Computed values

AuInPd₄ in Cmmm
functional: HSEsol
computed band gap: 0.00 eV